RPBE run on 3-atom platinum nucleus on the clean RuO2(110) surface, no reaction with the surface (remark: the same calculation in r2SCAN+rVV10 missed its lab check; the slab's magnetism may be an artefact) finished: energy of the heaped or upright form less the flat-lying form = 0.02 eV
r2SCAN on r2SCAN+rVV10 geometries run on clean (110) surface of tantalum, surface Ta atom (bonded to 10 Ta, and to In of the adsorbate; level with the adsorbate-free surface's top heavy atom; one of 3 alike) beside reacted InMe3 (split into CH3In (on Ta) and 2 × CH3 (on Ta)), coverage = 0.81/nm2 (remark: other products may be lower) finished: Bader charge of Ta (ground state) = -0.09 e, Bader charge of Ta (with the core hole, counting its charge) = -0.84 e, range of the initial-state Ta 4f7/2 shifts over the like atoms (highest less lowest) = 0.10 eV